rVV10 predicts that As substituting for Te in PdTe (palladium monotelluride) (#166) (1-in-14 replacement) has an electronic DOS in a window of about ±0.4 eV centered on the Fermi energy of 0.555 states/eV per atom. r2SCAN gives ordered BeSiP0.5Sb0.5As (#1) a theoretical density of 3.978 g/cm3, a nearest-neighbor distance averaged over all atoms of 2.257 angstrom, an a-axis lattice constant of 6.590 angstrom, a unit-cell parameter b of 6.609 angstrom, a c-axis lattice parameter of 7.640 angstrom and a Si–neighbour distance averaged over the 4 closest atoms of 2.406 angstrom. HSE06 gives the (10-10) face of Mg2Si (magnesium silicide) (#189) (12.2 Å thick) a WF of 3.60 eV. PBEsol predicts that AlB2-type zirconium diboride has an electronic DOS in a window of about ±0.4 eV centered on the Fermi energy of 0.093 states/eV per atom. SevenNet-l3i5 (machine-learned potential) predicts that a neutral vacancy on the C sublattice in Zr4CO (#30) (24-atom supercell, elemental reference states) has a formation energy of 1.58 eV. r2SCAN+rVV10 predicts that the (10-11) face of In2Se (indium(I) selenide) (#164) (8.9 Å thick) has an electronic DOS in a window of about ±0.2 eV centered on the Fermi energy of 0.349 states/eV per atom. HSE06 gives a neutral vacancy on the Ge sublattice (site 6 of 6) in ordered GeS0.375Se0.625 (#1) (32-site supercell) (remark: doubtful: the moment doesn't fit the electron count, so bands are partly filled on this k-mesh) a theoretical maximum gap around the Fermi energy of 1.378 eV, a theoretical highest occupied to lowest unoccupied eigenvalue gap of 0.000 eV, a cell spin magnetic moment of 0.500 μB and a largest single-site spin moment (m_max) of 0.054 μB. PBEsol gives a neutral Ba vacancy (site 1 of 2) in Ba3RuCu2O9 (P-3m1) (30-atom cell) an electronic DOS in a window of about ±0.4 eV centered on the Fermi energy of 0.639 states/eV per atom, a cell spin magnetic moment of 0.000 μB and a largest single-site spin moment (m_max) of 0.000 μB. rMS-RPBEl gives Mg2RuIn (#194) a formation enthalpy of -0.04 eV/atom. WC gives Sn substituting for Al (site 1 of 3) in ordered Mg0.5Zn1.5LaAl2 (#21) (1-in-12 replacement) (remark: doubtful: it includes the strain energy of another functional's geometry) an energy of substitution of 0.06 eV. vdW-DF2 gives Ni substituting for Pt (4-fold site) in Ca2TaPt3Si4 (#21) (1-in-9 replacement) an electronic DOS in a window of about ±0.4 eV centered on the Fermi energy of 0.470 states/eV per atom. r2SCAN predicts that an ordered Cd0.5Zn0.5S0.75Se0.25(11-20) slab (#160) (4.0 Å thick) has an E_surf of 0.36 J/m2. r2SCAN predicts that Ca2LaYGa4Ge4 (#12) has an electronic DOS in a window of about ±0.4 eV centered on the Fermi energy of 0.323 states/eV per atom. r2SCAN predicts that a CsLaTe2(11-20) slab (#166) (4.7 Å thick) has an electron affinity χ of 2.27 eV. PBEsol predicts that K2MgZrSe2S2 (P2/m) has an electron effective mass of 0.58 m0. PBEsol predicts that a neutral Ba vacancy in Ba2La2Co4O11 (Pmmm) (38-atom cell) has an electronic DOS in a window of about ±0.4 eV centered on the Fermi energy of 0.661 states/eV per atom, a spin polarisation near the Fermi level of -55.55 %, a cell spin magnetic moment of 15.6 μB and a largest single-site spin moment (m_max) of 1.839 μB.